DFT results

Crystal & Space group & Case & Theory & Remark & ΔE$_{sub}$ [eV] \\
\hline
Au2In3Sn & R3m & As substituting for Sn, 1 in 4 & PBE & doubtful: it includes the strain energy of another functional's geometry & 0.59 \\
AuAg5 & P-3m1 & Li substituting for Ag (site 2 of 3), 1 in 20 & PBE & doubtful: it includes the strain energy of another functional's geometry & -0.62 \\
rhombohedral BiAlO$_3$ & - & Pb$_\text{Bi}$ defect, 1 in 8 & PBEsol & - & 1.36 \\
Ru$_4$Ge$_3$Si & R3 & Bi$_\text{Si}$ defect, 1 in 4 & PBEsol & - & 3.13 \\
InAlN2 & P3m1 & O substituting for N (next to 3 Al and 1 In), 1 in 18 & MACE-MPA-0+D3(BJ) (machine-learned potential) & - & -2.46 \\
diamond cubic silicon & Fd$\bar{3}$m & Bi$_\text{Si}$ defect, 1 in 54 & TPSS & doubtful: it includes the strain energy of another functional's geometry & 1.83 \\
BC8 carbon & - & Sn$_\text{C}$ defect, 1 in 32 & SevenNet-0 (machine-learned potential) & - & 6.01 \\
InGaAlP$_3$ & P3m1 & Ge$_\text{In}$ defect, 1 in 4 & PET-OMat-S (machine-learned potential) & - & 0.49 \\
cubic gallium nitride & - & O$_\text{N}$ defect, 1 in 16 & PBE & - & -0.94 \\
rutile-type iridium oxide & - & Ga$_\text{Ir}$ defect, 1 in 8 & PET-OMAD-S (machine-learned potential) & - & -2.41 \\
titanium disilicide (TiSi$_2$) & C2/c & Ge$_\text{Si}$ defect (12-fold site), 1 in 20 & LDA & doubtful: it includes the strain energy of another functional's geometry & 0.30 \\
Ti$_3$V$_2$Si$_3$ & P6$_3$/mcm & Mn$_\text{V}$ defect, 1 in 8 & PET-OMat-S (machine-learned potential) & - & 0.26 \\